Relaxed structures from a DFT study of B on Ga's site next to Zn on Ga's site in GaN (P63mc)

They can include metastable forms, forms that only their symmetry keeps from distorting, and reference structures, such as a clean host or a free molecule. Many lattices were held, and may come from another functional. Learned potentials proposed many of the starting structures, and made any amorphous part.

A supercell with the defect (1 B, 76 Ga, 78 N and 1 Zn atoms, net moment 1 μB), relaxed in HSE06:
156
Lattice="11.1438 -2.7574 5.1846 -1.592 -8.2721 10.3692 6.3679 -5.5148 -10.3692" pbc="T T T"
N 7.944 -6.432 -8.427
Ga 6.363 -7.364 -7.763
N 4.782 -4.59 -5.862
N 6.367 -7.368 -5.815
N 9.552 -7.344 -5.831
N 12.756 -7.347 -5.821
Ga 9.552 -9.184 -5.186
Ga 4.779 -6.432 -5.192
Ga 7.951 -6.419 -5.209
Ga 11.141 -6.429 -5.185
Ga 6.36 -9.204 -5.147
N 7.95 -6.434 -3.254
N 6.335 -9.225 -3.182
N 9.551 -9.188 -3.24
N 12.736 -9.19 -3.224
N 15.92 -9.191 -3.213
N 4.773 -6.438 -3.243
N 11.135 -6.433 -3.233
N 3.19 -3.689 -3.242
N 6.367 -3.683 -3.238
Ga 7.965 -10.118 -2.579
Ga 11.138 -10.108 -2.587
Ga 14.322 -10.113 -2.58
Ga 6.361 -7.365 -2.573
Ga 9.537 -7.353 -2.597
Ga 12.716 -7.355 -2.584
Ga 15.9 -7.346 -2.63
Ga 4.778 -4.608 -2.592
Ga 7.954 -4.606 -2.585
Ga 4.763 -10.186 -2.504
N 8.016 -10.144 -0.666
N 6.353 -7.34 -0.654
N 11.157 -10.11 -0.635
N 14.332 -10.118 -0.627
N 3.197 -7.387 -0.635
N 9.548 -7.352 -0.643
N 12.732 -7.354 -0.634
N 4.776 -4.601 -0.639
N 7.969 -4.598 -0.628
N 11.132 -4.595 -0.636
N 3.203 -1.861 -0.648
N 4.632 -10.433 -0.524
Ga 14.342 -11.958 0.024
Ga 8.025 -11.909 -0.001
Ga 11.16 -11.947 -0.004
Zn 6.338 -9.266 0.024
Ga 9.541 -9.195 -0.008
Ga 12.739 -9.195 0.006
Ga 4.797 -6.453 -0.001
Ga 7.934 -6.459 -0.003
Ga 11.133 -6.437 -0.001
Ga 14.329 -6.438 -0.012
Ga 3.192 -3.697 0.001
Ga 6.372 -3.689 0.001
Ga 9.548 -3.67 0.019
Ga 1.602 -0.986 0.006
B 4.316 -11.716 0.159
N 4.667 -11.906 1.654
N 7.945 -11.94 1.94
N 9.557 -14.707 1.952
N 11.135 -11.95 1.953
N 14.343 -11.976 1.99
N 3.158 -9.181 1.96
N 6.36 -9.187 2.034
N 9.55 -9.19 1.953
N 12.74 -9.203 1.961
N 1.59 -6.43 1.954
N 4.775 -6.426 1.957
N 7.961 -6.421 1.961
N 11.143 -6.435 1.956
N 3.181 -3.67 1.956
N 6.372 -3.674 1.959
N 9.561 -3.642 1.996
Ga 6.321 -12.84 2.474
Ga 4.772 -10.092 2.541
Ga 9.537 -12.867 2.587
Ga 12.725 -12.862 2.602
Ga 7.945 -10.093 2.591
Ga 11.136 -10.108 2.591
Ga 14.338 -10.123 2.593
Ga 6.368 -7.356 2.593
Ga 9.545 -7.353 2.589
Ga 12.738 -7.36 2.587
Ga 3.188 -7.343 2.59
Ga 1.589 -4.591 2.595
Ga 4.778 -4.594 2.593
Ga 7.968 -4.586 2.602
Ga 11.148 -4.599 2.589
Ga 3.185 -1.831 2.59
Ga 6.376 -1.839 2.591
N 6.328 -12.853 4.456
N 9.531 -12.867 4.539
N 1.59 -10.113 4.544
N 4.766 -10.125 4.513
N 11.138 -10.104 4.548
N 3.197 -7.352 4.542
N 12.738 -7.361 4.544
N 9.55 -7.346 4.547
N 4.784 -4.583 4.548
N 11.145 -4.593 4.546
N 12.696 -12.855 4.554
N 7.963 -10.109 4.552
N 6.38 -7.326 4.559
N 1.589 -4.589 4.55
N 8.001 -4.539 4.562
N 14.504 -15.471 4.679
Ga 12.712 -14.67 5.205
Ga 14.3 -11.97 5.204
Ga 4.768 -11.944 5.178
Ga 7.929 -11.949 5.155
Ga 11.11 -11.936 5.187
Ga 3.188 -9.194 5.171
Ga 6.364 -9.183 5.157
Ga 9.545 -9.186 5.187
Ga 12.742 -9.204 5.183
Ga 1.605 -6.432 5.17
Ga 4.784 -6.425 5.188
Ga 7.972 -6.406 5.189
Ga 11.141 -6.443 5.183
Ga 6.377 -3.671 5.194
Ga 9.603 -3.623 5.219
N 12.709 -14.698 7.144
N 7.94 -11.956 7.118
N 11.124 -11.946 7.141
N 3.191 -9.199 7.13
N 6.364 -9.191 7.125
N 9.547 -9.189 7.143
N 1.613 -6.439 7.113
N 4.783 -6.431 7.143
N 7.964 -6.428 7.144
N 11.142 -6.434 7.136
Ga 0.026 -7.368 7.706
Ga 9.53 -12.866 7.774
Ga 12.717 -12.858 7.782
Ga 1.603 -10.125 7.762
Ga 4.783 -10.115 7.775
Ga 7.951 -10.116 7.764
Ga 11.14 -10.106 7.774
Ga 3.195 -7.359 7.768
Ga 6.373 -7.356 7.778
Ga 9.551 -7.352 7.782
N 0.238 -7.493 9.633
N 4.792 -10.119 9.735
N 7.964 -10.114 9.726
N 11.151 -10.114 9.728
N 3.216 -7.376 9.724
N 6.384 -7.361 9.742
N 9.556 -7.358 9.736
Ga 11.14 -11.958 10.354
Ga 3.2 -9.203 10.365
Ga 6.383 -9.199 10.384
Ga 9.556 -9.197 10.357
N 11.152 -11.973 12.305
N 9.577 -9.216 12.313
N 6.395 -9.197 12.357
Ga 8.008 -10.074 13.021
